bixbyite indium oxide (Ia-3), vacancy on the In sublattice neighboring substitutional W on the In site, q = +1, S = 1/2, 6-fold and 6-fold coordinated In sites with mean O–In distances of 2.18 and 2.19 Å, approximate C1 symmetry by r²SCAN on HSE06 geometries (remark: this charge is never the stable one) => net spin on all the In atoms -0.02 electrons, net spin on all the O atoms 1.02 electrons, net spin on all the W atoms 0.00 electrons